{"formula": "aqueous species Ni(C3H3O4)(H2O)4⁺", "case": "octahedral, triplet, ligand bound by 2 carboxyl O, protonated at carboxyl O; ligand, in any protonation state: malonate", "xc": "B3LYP-D4/C-PCM with no outer waters", "Ni–O(carboxy) bond length, shortest [angstrom]": 2.011, "d_max(Ni–O_carboxyl) [angstrom]": 2.071, "shortest Ni–OH2 bond length [angstrom]": 2.092, "d_max(Ni–OH2) [angstrom]": 2.101}